Computed values

R-3m NaInS2(10-14)/Ibam Ba2ZnBi2(011) was studied in r2SCAN+rVV10, where its separation work equals 0.491 J m-2, its minimum interfacial distance equals 2.66 angstrom and its interfacial dipole equals -0.195 eV.
F-43m ZnSe(111)A/Fm-3m ThO2(111), lattice match 2 was studied in r2SCAN+rVV10, where its separation work equals 1.14 J m-2, its minimum interfacial distance equals 2.04 angstrom and its interfacial dipole equals 1.01 eV.